DFT results

Calculations on MoCr2YO6 (space group R3) with HSE yield a maximum magnitude of the atomic-sphere moment μ(Cr) of 2.44 μB and a maximum magnitude of the atomic-sphere moment μ(Mo) of 1.68 μB.